Calculated properties

crystal, system, method, remark, enthalpy at 298 K relative to the separated reactants [kJ/mol]
the product complex of the gas-phase protolysis ScCp2Cl + HBr → ScCp2Br + HCl, singlet, r²SCAN-D4//ωB97X-D3(BJ), not checked against measurements, -50.1
intermediate of the gas-phase reaction CoCp(CO)2 + Si(OH)(OSiH3)3 → Co(OH)(CO)2 + Si(OSiH3)3(cyclo[CHCHCHCHCH]), "singlet, with both the old and the new bonds, off the path; second reactant: a molecular model of a lone silanol; surface modeled: silica", ωB97M-V//ωB97X-D3(BJ), not checked against measurements, 179.3
product complex of the gas-phase ligand exchange Co(tmeda)Cl2 + SiH2I2 → Co(tmeda)ClI + SiH2ClI, quartet; tmeda: tetramethylethylenediamine, ωB97M-V//ωB97X-D3(BJ), not checked against measurements, -55.1
the reactant complex of the gas-phase ligand exchange Ta(CH3)3Cl2 + Zn(C2H5)2 → Ta(C2H5)(CH3)2Cl2 + Zn(C2H5)(CH3), singlet, PBE0-D3(BJ)//ωB97X-D3(BJ), not checked against measurements, -13.3
gas-phase MoOCl3 + BCl3 → Mo(BCl2O)Cl4 addition intermediate, "doublet, with both the old and the new bonds", PBE0-D3(BJ)//ωB97X-D3(BJ), not checked against measurements, -23.3
reactant complex of the gas-phase abstraction Ti(CH3)2Cp2 + CH3 → Ti(CH2)(CH3)Cp2 + CH4, doublet, r²SCAN-D4//ωB97X-D3(BJ), not checked against measurements, -3.0
reactant complex of the gas-phase abstraction Ru(MeCp)2 + H → Ru(cyclo[C(CH2)CHCHCHCH])(MeCp) + H2, doublet, ωB97M-V//ωB97X-D3(BJ), not checked against measurements, 2.2
reactant complex of the gas-phase abstraction Rh(EtCp)(CO)2 + CH3 → Rh(cyclo[C(CH2CH2)CHCHCHCH])(CO)2 + CH4, doublet, ωB97M-V//ωB97X-D3(BJ), not checked against measurements, -3.2